1. KYP2S6 in P-1: r2SCAN energy separation between the two highest valence bands 0.13 eV
2. orthorhombic intermetallic Sr₂MgRh₂ in Immm, #71: r2SCAN unscreened free-carrier plasma energy ħω_p 3.86 eV, minimum principal-axis bare plasma energy ħω_p,min 3.14 eV, lowest bulk plasmon energy 6.15 eV, LSPR quality factor −ε′/ε″ (λ = 633 nm) 0.08, opaque-surface solar absorptance α_sol 48 %, daylight transmission at 10 nm thickness 35 %
3. triclinic C₁₆H₁₆N₂O₃S in P1̄, #2: r2SCAN+rVV10 shifted to the HSE06 gap direct-transition absorption onset at α = 1 × 10⁴ cm⁻¹ 3.32 eV, computed absorption edge offset above E_g 0.00 eV, direct-transition absorption onset at α = 10 × 10⁴ cm⁻¹ 3.53 eV, 589 nm absorption coefficient due to k-conserving transitions 0.00 per μm, maximum theoretical PV efficiency for a 0.5-micrometer-thick absorber (direct absorption only) 2.1 %
4. rhombohedral PbHgS₂ (lead mercury sulfide) in R3̄m, #166: r2SCAN+rVV10 energy separation between the two highest valence bands 0.99 eV
5. monoclinic Sr₄PtN (strontium platinum nitride) in C2/c, #15: r2SCAN E_f -0.59 eV atom⁻¹
6. orthorhombic intermetallic LaAgGa in Pmma, #51: r2SCAN E_f -0.52 eV atom⁻¹
7. V5CP2 in Pbam: r2SCAN mean atoms-in-molecules (AIM) basin volume for V 9.6 Å3, mean atoms-in-molecules (AIM) basin volume for C 11.0 Å3, mean atoms-in-molecules (AIM) basin volume for P 16.8 Å3
8. trigonal KAgFe₂Br₈ (potassium silver iron bromide) in P3̄, #147: r2SCAN+U+rVV10 E_f -0.84 eV atom⁻¹